First-principles data

Task: estimate the PET-OMAD-S (machine-learned potential) result for a (001)-oriented surface of HfGa2-type TiAl2 (film 6.1 angstroms in thickness).
Answer: E_surf 1.70 J/m²

Q: What does r²SCAN+D4 give for the (110) surface of zinc-blende BP [F-43m] (6.4 Å film)?
A: The E_surf is 2.30 J/m².

Task: estimate the MACE-MPA-0 (machine-learned potential) result for the (11-20) surface of RhCo [R-3m] (3.9 Å film).
Answer: E_surf 2.25 J/m²

Task: estimate the DFT (LDA) result for a (111)-oriented surface of bcc gold (film 5.6 angstroms in thickness) (remark: doubtful: it includes the strain energy of another functional's geometry).
Answer: E_surf 1.05 J/m²
Measurements on Au (Fm-3m) find a mean surface energy of 1.35 J/m² (solid-vapor).

Task: estimate the DFT (PBEsol) result for a (010)-oriented surface of orthorhombic calcium magnesium silicide (CaMgSi) [Pnma] (film 6.6 angstroms in thickness).
Answer: E_surf 1.12 J/m²

Task: estimate the DFT (PBE) result for a (11-20)-oriented surface of trigonal WMoN2 [P3m1] (film 8.8 angstroms in thickness).
Answer: E_surf 1.19 J/m²

Q: What does DFT (PBE) give for a (001)-oriented surface of monoclinic GaNbSi2 [P21] (film 10.0 angstroms in thickness) (remark: doubtful: it includes the strain energy of another functional's geometry)?
A: The E_surf is 0.69 J/m².

Task: estimate the PET-OMAD-S (machine-learned potential) result for the (11-20) surface of BaMg2P2 [P-3m1] (11.0 Å film).
Answer: E_surf 0.79 J/m²

Q: What does DFT (PBE) give for the (001) surface of wolframite-type MgWO4 [P2/c] (10.0 Å film)?
A: The E_surf is 0.99 J/m².

Q: What does DFT (PBEsol) give for a (010)-oriented surface of monoclinic Ag3SnP7 [P21/m] (film 11.0 angstroms in thickness)?
A: The E_surf is 0.98 J/m².

Task: estimate the DFT (PBE) result for a (010)-oriented surface of orthorhombic Ca2PtZn [Amm2] (film 4.2 angstroms in thickness).
Answer: E_surf 0.61 J/m²

Task: estimate the PET-OMat-S (machine-learned potential) result for the (11-20) surface of ScAlN2 [R-3m] (6.1 Å film).
Answer: E_surf 2.30 J/m²

Q: What does DFT (PBE) give for a (010)-oriented surface of orthorhombic Nb2WMo2 [Fmm2] (film 4.6 angstroms in thickness)?
A: The E_surf is 2.58 J/m².

Task: estimate the DFT (r2SCAN) result for a (11-20)-oriented surface of rhombohedral SnCdSeTe [R3m] (film 6.4 angstroms in thickness) (remark: doubtful: it includes the strain energy of another functional's geometry).
Answer: E_surf 0.17 J/m²

Task: estimate the MACE-MPA-0 (machine-learned potential) result for a (100)-oriented surface of orthorhombic copper silver sulfide (AgCuS) [Cmcm] (film 7.8 angstroms in thickness).
Answer: E_surf 0.14 J/m²

Q: What does EAM (force field) give for the (100) surface of FeCoPt [Imm2] (3.9 Å film)?
A: The E_surf is 2.74 J/m².

Task: estimate the PET-MAD-S 1.6 (machine-learned potential) result for a (100)-oriented surface of orthorhombic HfMoO5 [Pmn21] (film 5.7 angstroms in thickness).
Answer: E_surf 0.40 J/m²

Q: What does optB88-vdW give for a (11-20)-oriented surface of anti-CdCl2-type dicesium oxide [R-3m] (film 6.2 angstroms in thickness) (remark: doubtful: it includes the strain energy of another functional's geometry)?
A: The E_surf is 0.38 J/m².

Task: estimate the DFT (PBEsol) result for the (010) surface of cerussite (PbCO3) [Pnma] (5.2 Å film).
Answer: E_surf 0.35 J/m²

Task: estimate the PET-OMat-S (machine-learned potential) result for the (10-10) surface of breithauptite (NiSb) [P63/mmc] (13.8 Å film).
Answer: E_surf 0.89 J/m²

Task: estimate the DFT (PBEsol) result for a (001)-oriented surface of rocksalt zirconium(III) nitride (film 6.8 angstroms in thickness).
Answer: E_surf 1.60 J/m²

Task: estimate the DFT (PBE) result for a (100)-oriented surface of orthorhombic W3Ge2Si4 [Fmm2] (film 6.9 angstroms in thickness) (remark: doubtful: it includes the strain energy of another functional's geometry).
Answer: E_surf 2.03 J/m²

Task: estimate the DFT (PBEsol) result for a (010)-oriented surface of orthorhombic Nb2AsP [Imm2] (film 3.4 angstroms in thickness) (remark: doubtful: it includes the strain energy of another functional's geometry).
Answer: E_surf 2.09 J/m²

Q: What does PET-OMat-S (machine-learned potential) give for a (11-20)-oriented surface of rhombohedral InAlAsSb [R3m] (film 4.4 angstroms in thickness)?
A: The E_surf is 0.32 J/m².

Q: What does DFT (PBEsol) give for a (010)-oriented surface of monoclinic TaVF [Cm] (film 6.1 angstroms in thickness) (remark: doubtful: it includes the strain energy of another functional's geometry)?
A: The E_surf is 1.96 J/m².

Task: estimate the DFT (LDA) result for a (111)-oriented surface of Cu3Au-type Pt3Cd (film 11.5 angstroms in thickness) (remark: doubtful: it includes the strain energy of another functional's geometry).
Answer: E_surf 1.68 J/m²

Q: What does DFT (PBEsol) give for the (11-20) surface of Ni2GaAl2 [P3m1] (4.0 Å film)?
A: The E_surf is 1.76 J/m².

Task: estimate the DFT (PBE) result for the (100) surface of Ni3Fe [I4/mmm] (7.1 Å film).
Answer: E_surf 2.32 J/m²

Task: estimate the WC result for a (100)-oriented surface of orthorhombic ZrTiSi2 [Pmn21] (film 7.5 angstroms in thickness) (remark: doubtful: it includes the strain energy of another functional's geometry).
Answer: E_surf 2.10 J/m²

Task: estimate the Stillinger-Weber (force field) result for a (110)-oriented surface of β-mercury(II) sulfide (film 14.6 angstroms in thickness).
Answer: E_surf 0.66 J/m²

Task: estimate the DFT (r2SCAN) result for a (11-20)-oriented surface of hexagonal TaPbSe2 [P-6m2] (film 5.2 angstroms in thickness) (remark: doubtful: it includes the strain energy of another functional's geometry).
Answer: E_surf 0.84 J/m²

Task: estimate the PET-MAD-S 1.6 (machine-learned potential) result for a (001)-oriented surface of C54-titanium disilicide (film 6.4 angstroms in thickness).
Answer: E_surf 1.97 J/m²